First-principles data

compound	system	theory	remark	result
aqueous equilibrium [Cu(C6H5O7)(H2O)3]⁻ ⇌ [Cu(C6H5O7)(OH)(H2O)]²⁻ + H2O + H⁺	ligand, in any protonation state: citrate	PBE0-D3(BJ)/SMD//B3LYP-D4 with 12 explicit outer waters	the same calculation in ωB97M-V/SMD missed its lab check; the method's mean absolute error on like measurements is 2.2 log units	pKa at 25 °C 9.4
the aqueous equilibrium [Ir(OH)2(H2O)4]⁺ ⇌ [Ir(OH)3(H2O)3] + H⁺	-	ωB97M-V/SMD//B3LYP-D4 with no outer waters and a literature proton hydration energy	this method missed its lab check; the method's mean absolute error on like measurements is 4.1 log units	pKa at 25 °C 4.5; standard Gibbs energy of reaction at 25 °C 25.5 kJ/mol
aqueous equilibrium [WO2F(OH)2(H2O)]⁻ ⇌ [WO3F(OH)]²⁻ + H2O + H⁺	-	DLPNO-CCSD(T)/CBS//B3LYP-D4 plus ωB97M-V/SMD solvation with no outer waters and a literature proton hydration energy	the same calculation in ωB97M-V/SMD missed its lab check; the method's mean absolute error on like measurements is 4.4 log units	pKa at 25 °C 10.8
reaction [TeOF3(OH)2]⁻(aq) ⇌ [TeO2F3(OH)]²⁻(aq) + H⁺(aq)	-	PBE0-D3(BJ)/SMD//B3LYP-D4 with no outer waters and a literature proton hydration energy	the same calculation in ωB97M-V/SMD missed its lab check; the method's mean absolute error on like measurements is 4.1 log units	pKa at 25 °C 10.7
the aqueous equilibrium [SbF(OH)5]⁻ ⇌ [SbOF(OH)4]²⁻ + H⁺	-	ωB97M-V/SMD//B3LYP-D4 with 12 explicit outer waters plus a DLPNO-CCSD(T) correction found without them	the same calculation in ωB97M-V/SMD missed its lab check; the method's mean absolute error on like measurements is 1.9 log units	pKa at 25 °C 12.5
acid dissociation [Zn(CH2N5)(H2O)5]⁺ ⇌ [Zn(CH2N5)(OH)(H2O)2] + 2 H2O + H⁺ in water	ligand, in any protonation state: 5-aminotetrazolate	LC-ωPBE-D3(BJ)/SMD//B3LYP-D4 with no outer waters and a literature proton hydration energy	the same calculation in ωB97M-V/SMD missed its lab check; the method's mean absolute error on like measurements is 4.1 log units	pKa at 25 °C 7.0
H2O uptake by the [SbF2(OH)2]⁻ anion in aqueous solution yielding the [SbF2(OH)3]²⁻ dianion and H⁺	-	LC-ωPBE-D3(BJ)/SMD//B3LYP-D4 with no outer waters and a literature proton hydration energy	the same calculation in ωB97M-V/SMD missed its lab check; the method's mean absolute error on like measurements is 4.1 log units	pKa at 25 °C 25.2
dissociation of C2HF3O2 into H⁺ and C2F3O2⁻ in aqueous solution	ligand, in any protonation state: trifluoroacetate	r²SCAN-D4/SMD//B3LYP-D4 with no outer waters and a literature proton hydration energy	the same calculation in ωB97M-V/SMD missed its lab check; the method's mean absolute error on like measurements is 3.4 log units	pKa at 25 °C -1.5
the aqueous equilibrium [Ti(C2O4)(OH)2(H2O)2] ⇌ [Ti(C2O4)(OH)3(H2O)]⁻ + H⁺	ligand, in any protonation state: oxalate	DLPNO-CCSD(T)/CBS//B3LYP-D4 plus ωB97M-V/SMD solvation with no outer waters and a literature proton hydration energy	the same calculation in ωB97M-V/SMD missed its lab check; the method's mean absolute error on like measurements is 4.4 log units	pKa at 25 °C 2.2
reaction [Ga(H2O)6]³⁺ ⇌ [Ga(OH)(H2O)5]²⁺ + H⁺ in aqueous solution	-	r²SCAN-D4/SMD//B3LYP-D4 with no outer waters and a literature proton hydration energy	the same calculation in ωB97M-V/SMD missed its lab check; the method's mean absolute error on like measurements is 4.0 log units	pKa at 25 °C -3.3
[Si(OH)3(H2O)2]⁺ = [Si(OH)4] + H2O + H⁺ (aqueous)	-	ωB97M-V/C-PCM//B3LYP-D4 with no outer waters and a literature proton hydration energy	the same calculation in ωB97M-V/SMD missed its lab check	pKa at 25 °C -19.3
aqueous equilibrium [Zn(C6H5O7)(H2O)3]⁻ ⇌ [Zn(C6H5O7)(OH)(H2O)]²⁻ + H2O + H⁺	ligand, in any protonation state: citrate	r²SCAN-D4/SMD//B3LYP-D4 with 12 explicit outer waters	the same calculation in ωB97M-V/SMD missed its lab check; the method's mean absolute error on like measurements is 2.6 log units	pKa at 25 °C 12.1